Computed values

We ran TASK on r2SCAN geometries on GaAlAs2 (space group P-4m2) in which Si replaces 3.12% of the As atoms (6.8×10²⁰ cm⁻³) (ordered alloy, periodic array of neutral dopants, at the undoped r2SCAN lattice, no spin-orbit coupling) (remark: not checked against measurements) and found that its rms hole–impurity matrix element times supercell volume at momentum transfer 0.55 Å⁻¹, 0.21 eV from the band edge is 11 eV Å³. When InSb (F-43m) with Si on 6.25% of the Sb sites (9.0×10²⁰ cm⁻³) (periodic array of neutral dopants, at the undoped r2SCAN+rVV10 lattice, no spin-orbit coupling) is calculated with HSE06 on r2SCAN geometries (remark: not checked against measurements), the rms hole–impurity matrix element times supercell volume at momentum transfer 0.68 Å⁻¹, 0.27 eV from the band edge is 35 eV Å³. We ran HSE06 on r2SCAN geometries on C-doped AlSb (F-43m, 6.25% of Sb sites substituted, 1.1×10²¹ cm⁻³) (periodic array of neutral dopants, at the undoped r2SCAN+rVV10 lattice, no spin-orbit coupling) (remark: not checked against measurements) and found that its rms hole–impurity matrix element times supercell volume at momentum transfer 0.72 Å⁻¹, 0.22 eV from the band edge is 150 eV Å³. When Al-site-doped AlP (F-43m) with 7.6×10²⁰ Mg atoms per cm³ (3.12% of that sublattice) (periodic array of neutral dopants, at the undoped r2SCAN lattice, no spin-orbit coupling) is calculated with TASK on r2SCAN geometries (remark: not checked against measurements), the rms hole–impurity matrix element times supercell volume at momentum transfer 0.57 Å⁻¹, 0.15 eV from the band edge is 62 eV Å³. We ran LAK on r2SCAN geometries on In-site-doped InAs (F-43m) with 2.8×10²⁰ Hg atoms per cm³ (1.56% of that sublattice) (periodic array of neutral dopants, at the undoped r2SCAN+rVV10 lattice, no spin-orbit coupling) (remark: not checked against measurements) and found that its rms hole–impurity matrix element times supercell volume at momentum transfer 0.45 Å⁻¹, 0.17 eV from the band edge is 71 eV Å³. We ran TASK on r2SCAN geometries on InAlP2 (space group P-4m2) in which Be replaces 3.12% of the In atoms (3.4×10²⁰ cm⁻³) (ordered alloy, periodic array of neutral dopants, at the undoped r2SCAN lattice, no spin-orbit coupling) (remark: not checked against measurements) and found that its rms hole–impurity matrix element times supercell volume at momentum transfer 0.48 Å⁻¹, 0.17 eV from the band edge is 55 eV Å³. When C-doped BAs (F-43m, 3.12% of As sites substituted, 1.1×10²¹ cm⁻³) (periodic array of neutral dopants, at the undoped r2SCAN lattice, no spin-orbit coupling) is calculated with DFT-r2SCAN (remark: not checked against measurements), the rms hole–impurity matrix element times supercell volume at momentum transfer 0.66 Å⁻¹, 0.48 eV from the band edge is 38 eV Å³. When Sb-site-doped InSb (F-43m) with 9.0×10²⁰ Ge atoms per cm³ (6.25% of that sublattice) (periodic array of neutral dopants, at the undoped r2SCAN+rVV10 lattice, no spin-orbit coupling) is calculated with HSE06 on r2SCAN geometries (remark: not checked against measurements), the rms hole–impurity matrix element times supercell volume at momentum transfer 0.68 Å⁻¹, 0.27 eV from the band edge is 59 eV Å³. When N-doped ZnTe (F-43m, 6.25% of Te sites substituted, 1.1×10²¹ cm⁻³) (periodic array of neutral dopants, at the undoped r2SCAN+rVV10 lattice, no spin-orbit coupling) is calculated with DFT-r2SCAN (remark: not checked against measurements), the rms hole–impurity matrix element times supercell volume at momentum transfer 0.73 Å⁻¹, 0.23 eV from the band edge is 75 eV Å³. We ran DFT-r2SCAN on Te-site-doped CdTe (F-43m) with 2.3×10²⁰ As atoms per cm³ (1.56% of that sublattice) (periodic array of neutral dopants, at the undoped r2SCAN+rVV10 lattice, no spin-orbit coupling) (remark: not checked against measurements) and found that its rms hole–impurity matrix element times supercell volume at momentum transfer 0.42 Å⁻¹, 0.12 eV from the band edge is 58 eV Å³. We ran TASK on r2SCAN geometries on Ga-site-doped GaSb (F-43m) with 2.7×10²⁰ Cd atoms per cm³ (1.56% of that sublattice) (periodic array of neutral dopants, at the undoped r2SCAN+rVV10 lattice, no spin-orbit coupling) (remark: not checked against measurements) and found that its rms hole–impurity matrix element times supercell volume at momentum transfer 0.45 Å⁻¹, 0.22 eV from the band edge is 70 eV Å³. We ran TASK on r2SCAN geometries on Hg-doped GaAs (F-43m, 6.25% of Ga sites substituted, 1.4×10²¹ cm⁻³) (periodic array of neutral dopants, at the undoped r2SCAN lattice, no spin-orbit coupling) (remark: not checked against measurements) and found that its rms hole–impurity matrix element times supercell volume at momentum transfer 0.78 Å⁻¹, 0.29 eV from the band edge is 130 eV Å³.